Simulation summary

Formula, Symmetry, Case, Method, Result
SeBr, Aea2, at 4 GPa, DFT-r2SCAN, average electron effective mass 0.37 m0
monoclinic Ni2Ag2F7, "C2/m, #12", -, DFT-r2SCAN, net spin moment 0.19 μB/atom